Calculated properties

monoclinic Ga₃BNAs₃(010) surface (Cm) (3.7 Å slab) was studied in GGA-PBEsol, where its ionization energy equals 5.4 eV.
The (100) surface of CsTl2NbTe4 (I-42m) (20.5 Å film) was studied in SCAN+rVV10, where its ionization energy equals 5.3 eV.
Within AM05, the (010) surface of Tl3SeF (P21/m) (6.3 Å film) is found to have an ionization energy of 4.2 eV.
Within BLYP, the (100) surface of Ba2YO3F (P4/nmm) (8.7 Å film) is found to have an ionization energy of 3.1 eV.
Within r²SCAN, antiferroelectric potassium cyanide(001) surface (15.8 Å slab) is found to have an ionization energy of 6.7 eV.
Within HSE06+D3, a two-dimensional (2D) nanosheet of monoclinic ZrSSe (P2/m) (3L) is found to have an ionization energy of 6.5 eV.
tetragonal In₂TeS₄(100) surface (I4/m) (10.9 Å slab) was studied in HLE17, where its ionization energy equals 7.5 eV.
orthorhombic CuSbTe(100) surface (Pnma) (12.8 Å slab) was studied in HSE, where its ionization energy equals 4.6 eV.
Within r2SCAN+D3(BJ), orthorhombic ordered Cd₀.₆Zn₀.₄S(100) surface (Imm2) (4.0 Å slab) is found to have an ionization energy of 6.2 eV.
tetragonal ordered MgS₀.₈Se₀.₂(100) surface (I4/mmm) (7.4 Å slab) was studied in rSCAN, where its ionization energy equals 4.9 eV.
monoclinic ordered InP₀.₆As₀.₄(100) surface (C2) (9.4 Å slab) was studied in optB88-vdW, where its ionization energy equals 4.6 eV.
Within r²SCAN, the (001) surface of Ba2CuP2O8 (C2/m) (6.6 Å film) (remark: not the ground state) is found to have an ionization energy of 5.4 eV.
Within HISS+SOC, the (11-20) surface of LiLa2TaO6 (R-3) (5.7 Å film) is found to have an ionization energy of 7.2 eV.
Within rVV10, a two-dimensional (2D) nanosheet of monoclinic Sr₂CaI₆ (C2/m) (1L nanosheet) is found to have an ionization energy of 6.8 eV.
Within GGA-PBEsol, a (0001) thin film of Ba₂NiF₆ (roughly 9 angstroms thick, using the ordered phase's crystallographic axes) is found to have an ionization energy of 3.9 eV.
Within HSEsol, rhombohedral ordered LaP₀.₅As₀.₅(112̄0) surface (R3̄m) (8.5 Å slab) (remark: doubtful: this k-mesh is coarse for a metal) is found to have an ionization energy of 3.7 eV.